First-principles data

At the PBEsol+SOC level, Sc2O2Se (P-3m1) shows a hole effective mass m_h* harmonically averaged over directions of 0.429 m₀.
At the PBEsol level, rhombohedral Mg₂Zn₃O₅ (R3m, rhombohedral) shows a hole effective mass m_h* harmonically averaged over directions of 0.741 m₀.